First-principles data

Crystal  Case  Method  Remark  Result
amorphous In-Ga-O with In:Ga = 3:1  O atom (bonded to 1 In and 2 Ga; 3.08 Å from the defect) at interstitial H (charge -1; as H on metal; nearest metals In at 1.9 Å, In at 2.0 Å, Ga at 2.7 Å, In at 3.2 Å and In at 3.2 Å)  HSE06 on r2SCAN geometries  such values missed their lab check; a learned potential made the glass; usually not the lowest form at this charge; includes a lasting rearrangement of the glass; the sign means little, as η is near 1  ¹⁷O QCC (C_Q) -4.58 MHz
amorphous oxide with a metal composition of In:Ga:Zn = 2:3:1  O atom (bonded to 3 Ga at 1.86 to 1.99 Å), pristine, quenched model 4  r2SCAN with semicore states  such values missed their lab check; a learned potential made the glass  ¹⁷O QCC (C_Q) 3.79 MHz
amorphous oxide with a metal composition of In:Ga:Zn = 5:1:6  O atom (bonded to 1 In and 2 Zn; 3.46 Å from the defect) at an O vacancy with one H 2.5 Å away (charge -1; as H on metal; the missing O was bonded to 3 In; the metals nearest to the vacant site are In at 1.9 Å, In at 2.2 Å, In at 2.4 Å, In at 2.5 Å and Ga at 3.6 Å)  r2SCAN meta-GGA  such values missed their lab check; a learned potential made the glass; it may ionize in a larger cell; metals trap two of the electrons, and in HSE06 such forms are almost never as stable as charge +1; includes a lasting rearrangement of the glass; the sign means little, as η is near 1  ¹⁷O QCC (C_Q) -3.23 MHz; asymmetry η$_{Q}$ of the quadrupole coupling tensor 0.94
amorphous Ga-Zn-O with Ga:Zn = 1:5  O atom (bonded to 4 Zn; 3.42 Å from the defect) at an O vacancy holding two H (charge 0; as two H on metals; the missing O was bonded to 1 Ga and 3 Zn; nearest metals Ga at 1.8 Å, Zn at 2.0 Å, Zn at 2.7 Å, Zn at 2.8 Å and Zn at 3.1 Å)  HSE06 on r2SCAN geometries  such values missed their lab check; a learned potential made the glass  ¹⁷O QCC (C_Q) -1.52 MHz
amorphous In-Zn oxide (In:Zn = 1:2)  O atom (bonded to 2 In and 2 Zn; 2.83 Å from the defect) at an O vacancy holding one H (charge -1; as H on metal; the missing O was bonded to 4 Zn; nearest metals Zn at 1.6 Å, Zn at 1.6 Å, Zn at 1.8 Å, Zn at 2.1 Å and Zn at 3.3 Å)  r2SCAN meta-GGA  such values missed their lab check; a learned potential made the glass; it may ionize in a larger cell; metals trap two of the electrons, and in HSE06 such forms are almost never as stable as charge +1  ¹⁷O QCC (C_Q) 2.59 MHz; asymmetry η$_{Q}$ of the quadrupole coupling tensor 0.56
amorphous oxide with a metal composition of In:Ga:Zn = 1:2:1  O atom (bonded to 2 Ga and 2 Zn; 2.50 Å from the defect) at an O vacancy (charge 0; the missing O was bonded to 2 Ga and 1 Zn; nearest metals Zn at 1.6 Å, Ga at 1.7 Å, Ga at 2.3 Å, Ga at 2.8 Å and Zn at 3.7 Å)  LAK on r2SCAN geometries  such values missed their lab check; a learned potential made the glass  ¹⁷O QCC (C_Q) -4.22 MHz
amorphous In-Ga-Zn oxide (In:Ga:Zn = 1:3:2)  O atom (bonded to 1 In, 1 Ga and 1 Zn; 3.11 Å from the defect) at an O vacancy (charge 0; the missing O was bonded to 1 In, 1 Ga and 2 Zn; nearest metals In at 1.5 Å, Zn at 1.8 Å, Ga at 2.0 Å, Zn at 2.5 Å and Ga at 3.6 Å)  r2SCAN meta-GGA  such values missed their lab check; a learned potential made the glass; the sign means little, as η is near 1  ¹⁷O QCC (C_Q) -4.27 MHz; asymmetry η$_{Q}$ of the quadrupole coupling tensor 0.98
amorphous oxide with a metal composition of In:Ga:Zn = 3:1:1  O atom (bonded to 2 In and 1 Ga; 3.18 Å from the defect) at interstitial H (charge +1; as a hydroxyl; nearest metals Zn at 2.2 Å, In at 2.4 Å, In at 2.6 Å, Ga at 2.6 Å and In at 2.9 Å)  LAK on r2SCAN geometries  such values missed their lab check; a learned potential made the glass  ¹⁷O QCC (C_Q) 5.32 MHz
amorphous Ga-Zn-O with Ga:Zn = 1:2  O atom (bonded to 1 Ga and 2 Zn; 2.95 Å from the defect) at an O vacancy holding two H (charge +2; as one H on metal and a hydroxyl; the missing O was bonded to 1 Ga and 3 Zn; nearest metals Ga at 1.7 Å, Zn at 2.1 Å, Zn at 2.3 Å, Zn at 2.9 Å and Ga at 3.4 Å)  HSE06 on r2SCAN geometries  such values missed their lab check; a learned potential made the glass  ¹⁷O QCC (C_Q) 6.00 MHz
amorphous oxide with a metal composition of In:Ga:Zn = 5:1:3  O atom (bonded to 1 In and 2 Ga at 1.86 to 2.17 Å), pristine, quenched model 6  LAK on r2SCAN geometries  such values missed their lab check; a learned potential made the glass  ¹⁷O QCC (C_Q) 5.90 MHz
amorphous Ga-Zn oxide (Ga:Zn = 5:1)  O atom (bonded to 3 Ga; 2.98 Å from the defect) at an O vacancy (charge +2; the missing O was bonded to 3 Ga; nearest metals Ga at 2.2 Å, Ga at 2.5 Å, Ga at 2.6 Å, Ga at 3.1 Å and Zn at 3.1 Å)  LAK on r2SCAN geometries  such values missed their lab check; a learned potential made the glass  ¹⁷O QCC (C_Q) 5.89 MHz
amorphous In-Ga-O with In:Ga = 1:5  O atom (neighbours Ga at 1.90 Å (which has 5 O), Ga at 1.91 Å (4 O), Ga at 1.92 Å (3 O); 2.62 Å from the defect) at an O vacancy holding one H (charge +1; as H on metal; the missing O was bonded to 1 In and 2 Ga; nearest metals Ga at 1.8 Å, In at 2.3 Å, Ga at 3.0 Å, Ga at 3.6 Å and Ga at 3.7 Å)  HSE06 on r2SCAN geometries  such values missed their lab check; a learned potential made the glass; includes a lasting rearrangement of the glass  ¹⁷O QCC (C_Q) 5.43 MHz; asymmetry η$_{Q}$ of the quadrupole coupling tensor 0.53
amorphous In-Zn-O with In:Zn = 1:3  O atom (bonded to 1 In and 3 Zn at 2.01 to 2.13 Å), pristine, quenched model 5  LAK on r2SCAN geometries  such values missed their lab check; a learned potential made the glass; the sign means little, as η is near 1  ¹⁷O QCC (C_Q) 1.25 MHz
amorphous oxide with a metal composition of In:Ga:Zn = 2:1:2  O atom (bonded to 1 In and 2 Zn; 3.83 Å from the defect) at an O vacancy with one H 2.3 Å away (charge -1; as H on metal; the missing O was bonded to 2 In and 1 Zn; the metals nearest to the vacant site are In at 1.6 Å, In at 1.8 Å, Zn at 2.3 Å, Zn at 2.8 Å and Zn at 3.3 Å)  r2SCAN meta-GGA  such values missed their lab check; a learned potential made the glass; metals trap two of the electrons, and in HSE06 such forms are almost never as stable as charge +1  ¹⁷O QCC (C_Q) 4.68 MHz; asymmetry η$_{Q}$ of the quadrupole coupling tensor 0.61
amorphous In-Ga oxide (In:Ga = 1:2)  O atom (bonded to 1 In and 2 Ga; 3.85 Å from the defect) at an O vacancy holding one H (charge -1; as H on metal; the missing O was bonded to 3 Ga; nearest metals Ga at 1.6 Å, In at 2.2 Å, Ga at 2.3 Å, Ga at 2.9 Å and Ga at 3.4 Å)  r2SCAN meta-GGA  such values missed their lab check; a learned potential made the glass; metals trap two of the electrons, and in HSE06 such forms are almost never as stable as charge +1  ¹⁷O QCC (C_Q) 5.45 MHz; asymmetry η$_{Q}$ of the quadrupole coupling tensor 0.56
amorphous In-Ga-O with In:Ga = 2:1  O atom (bonded to 2 In and 1 Ga at 1.92 to 2.13 Å) (the lower in coupling of 2 such), pristine, quenched model 3  LAK on r2SCAN geometries  such values missed their lab check; a learned potential made the glass  ¹⁷O QCC (C_Q) 4.34 MHz
amorphous In-Ga-O with In:Ga = 1:1  O atom (bonded to 1 In and 2 Ga; 2.86 Å from the defect) at an O vacancy holding one H (charge +1; as H on metal; the missing O was bonded to 3 In and 1 Ga; nearest metals Ga at 1.9 Å, In at 2.3 Å, In at 2.6 Å, In at 2.7 Å and Ga at 3.6 Å)  LAK on r2SCAN geometries  such values missed their lab check; a learned potential made the glass  ¹⁷O QCC (C_Q) 4.79 MHz
non-crystalline Ga$_{2}$O$_{3}$  O atom (bonded to 3 Ga; 2.50 Å from the defect) at interstitial H (charge -1; as H on metal; nearest metals Ga at 1.7 Å, Ga at 1.8 Å, Ga at 2.6 Å, Ga at 2.9 Å and Ga at 3.2 Å)  LAK on r2SCAN geometries  such values missed their lab check; a learned potential made the glass; usually not the lowest form at this charge  ¹⁷O QCC (C_Q) 5.51 MHz
amorphous Ga-Zn-O with Ga:Zn = 2:1  O atom (bonded to 1 Ga and 2 Zn; 2.68 Å from the defect) at an O vacancy with one H 3.4 Å away (charge +1; as H on metal; the missing O was bonded to 2 Ga and 1 Zn; the metals nearest to the vacant site are Ga at 1.7 Å, Ga at 2.0 Å, Zn at 2.1 Å, Ga at 3.3 Å and Zn at 3.4 Å)  LAK on r2SCAN geometries  such values missed their lab check; a learned potential made the glass  ¹⁷O QCC (C_Q) 5.04 MHz
amorphous oxide with a metal composition of In:Ga:Zn = 10:1:1  O atom (bonded to 4 In; 2.88 Å from the defect) at an O vacancy holding two H (charge +2; as one H on metal and a hydroxyl; the missing O was bonded to 2 In and 1 Ga; nearest metals Ga at 1.8 Å, In at 2.0 Å, In at 2.3 Å, In at 3.2 Å and In at 3.5 Å)  LAK on r2SCAN geometries  such values missed their lab check; a learned potential made the glass; the sign means little, as η is near 1  ¹⁷O QCC (C_Q) 2.11 MHz
amorphous oxide with a metal composition of In:Ga:Zn = 3:1:2  O atom (bonded to 4 In; 2.69 Å from the defect) at interstitial H (charge -1; as H on metal; nearest metals Zn at 1.7 Å, In at 1.9 Å, In at 2.2 Å, In at 2.8 Å and In at 3.2 Å)  HSE06 on r2SCAN geometries  such values missed their lab check; a learned potential made the glass; usually not the lowest form at this charge  ¹⁷O QCC (C_Q) 3.95 MHz
amorphous oxide with a metal composition of In:Ga:Zn = 3:2:1  O atom (bonded to 1 In, 1 Ga and 1 Zn; 2.62 Å from the defect) at interstitial H (charge -1; as H on metal; nearest metals In at 1.8 Å, Ga at 2.5 Å, Zn at 2.7 Å, In at 3.0 Å and Ga at 3.1 Å)  LAK on r2SCAN geometries  such values missed their lab check; a learned potential made the glass; usually not the lowest form at this charge  ¹⁷O QCC (C_Q) 4.87 MHz
amorphous In-Zn-O with In:Zn = 1:5  O atom (bonded to 4 Zn; 2.67 Å from the defect) at an O vacancy holding two H (charge +2; as one H on metal and a hydroxyl; the missing O was bonded to 4 Zn; nearest metals Zn at 1.9 Å, Zn at 2.0 Å, Zn at 2.2 Å, Zn at 2.4 Å and Zn at 2.7 Å)  r2SCAN meta-GGA  such values missed their lab check; a learned potential made the glass  ¹⁷O QCC (C_Q) -3.19 MHz; asymmetry η$_{Q}$ of the quadrupole coupling tensor 0.67
amorphous oxide with a metal composition of In:Ga:Zn = 1:3:6  O atom (bonded to 1 Ga and 3 Zn at 1.83 to 2.40 Å), pristine, quenched model 5  LAK on r2SCAN geometries  such values missed their lab check; a learned potential made the glass  ¹⁷O QCC (C_Q) 2.97 MHz